Computed values

MgHfZn2(110) surface [Fm-3m], 4.6 Å thick film by HSE06 (remark: doubtful: it includes the strain energy of another functional's geometry) => surface energy 1.15 J/m2
Ag2In(001) surface [Pnma], 13.2 Å thick film by r2SCAN => surface energy 0.86 J/m2